{"compound": "fluorinated monoclinic HfO2(001), with 7.6 bridging F per nm²", "system": "O atom (bonded to N, and to Hf of the surface) of intact adsorbed N2O, coverage 0.95 per nm²", "method": "PBEsol ΔSCF on r²SCAN+rVV10 geometries", "remark": "not checked against measurements; one of several forms of this termination; the surface is metastable, as it has a lower form", "O 1s core-electron binding energy shift (ΔCEBE) relative to O bound to N in an isolated N₂O molecule [eV]": -0.37}
{"compound": "indium zinc oxide (amorphous, 2 In per 1 Zn)", "system": "O atom (neighbours Zn at 1.95 Å (which has 4 O), Zn at 1.99 Å (4 O), In at 2.14 Å (5 O), In at 2.52 Å (6 O); 3.9 Å from the defect) at an O vacancy (charge +2; the missing O was bonded to 4 In; nearest metals In at 2.3 Å, In at 2.4 Å, In at 2.5 Å, In at 2.8 Å and Zn at 3.4 Å)", "method": "LAK ΔSCF on r²SCAN geometries", "remark": "not checked against measurements; a learned potential made the glass; without the cell's charged background, about 0.2 eV higher per unit of positive charge", "O 1s core-level shift (CLS) from the mean O binding energy in the pristine film [eV]": 0.15}
{"compound": "In-Ga-Zn oxide (amorphous, 1:4:1 metal atomic ratio)", "system": "O atom (neighbours Ga at 1.82 Å (which has 4 O), Ga at 1.85 Å (4 O), Zn at 2.02 Å (5 O)), defect-free, melt-quenched sample 6", "method": "LAK ΔSCF on r²SCAN geometries", "remark": "not checked against measurements; a learned potential made the glass", "O 1s core-level shift (CLS) from the mean O binding energy in the pristine film [eV]": -0.30}
{"compound": "hydroxylated (111)-oriented MgO slab with 13.1 bridged OH groups per nm²", "system": "O atom (in C5H5MgO3; bonded to 2 O) of the adsorbed product of the step O-Mg(C5H5)* + O3 → O-Mg(C5H5O3)* (earlier: MgCp2 binds at O-H and loses Cp as CpH), adsorbed at an areal density of 1.09/nm²", "method": "PBEsol ΔSCF on r²SCAN+rVV10 geometries", "remark": "not checked against measurements; the product may have lower forms; less sure, as electrons probably drifted into a level that the hole pulls down", "ΔBE O 1s (ref. O bonded to 2 O in gas-phase O₃) [eV]": -10.24}